## monoclinic CaVF6 (space group C2/m)
r²SCAN+U shifted to the HSE06 gap results
refractive index at 589 nm in a direction 16° from the a axis: 1.48
index of refraction at 589 nm for light polarized 19° from the c-axis: 1.50
refractive index nb at 589 nm: 1.50

## RbHg2ScF8 (space group P-1)
r²SCAN shifted to the HSE06 gap results
refractive index at 589 nm in a direction 28° from the a axis: 1.54
real part of the refractive index at 589 nm with the electric field 36° off the b axis: 1.58
index of refraction at 589 nm for light polarized 37° from the c-axis: 1.63

## triclinic Ni2GaSeS2 (space group P1)
r²SCAN shifted to the HSE06 gap results
refractive index at 589 nm in a direction 23° from the a axis: 3.10
real part of the refractive index at 589 nm with the electric field 51° off the b axis: 3.73
index of refraction at 589 nm for light polarized 14° from the c-axis: 4.29

## CaAl2Si2O8 (space group P21)
r²SCAN shifted to the HSE06 gap results
index of refraction for a-polarized light (589 nm): 1.55
refractive index nb at 589 nm: 1.57
refractive index nc at 589 nm: 1.57
lab value: refractive index 1.581 (svyatoslavite, at 589 nm, greatest principal value)

## IrSbS (space group Pbca)
r²SCAN shifted to the HSE06 gap results
index of refraction for a-polarized light (589 nm): 4.20
refractive index nb at 589 nm: 4.10
refractive index nc at 589 nm: 4.10

## triclinic C7H12Cl2O (space group P-1)
r²SCAN+rVV10 shifted to the HSE06 gap results
real part of the refractive index at 589 nm with the electric field 40° off the b axis: 1.57
refractive index at 589 nm in a direction 44° from the a axis: 1.63
refractive index at 589 nm in a direction 49° from the a axis: 1.65

## monoclinic VO(SeO4) (space group C2/c)
r²SCAN shifted to the HSE06 gap results
refractive index nb at 589 nm: 1.94
refractive index n at 589 nm for polarisation normal to (100): 1.95
refractive index nc at 589 nm: 2.50

## USeCl (space group P-1)
r²SCAN+rVV10 shifted to the HSE06 gap results
index of refraction at 589 nm for light polarized 36° from the c-axis: 2.73
refractive index n for 589 nm light polarised nearly perpendicular to (010): 2.81
refractive index at 589 nm in a direction 36° from the a axis: 3.18